Calculated properties

Task: estimate the r2SCAN result for interstitially incorporated Bi in amorphous Al2O3 (midgap Fermi level) (remark: not checked against measurements; a learned potential made the glass).
Answer: most stable charge state 1 e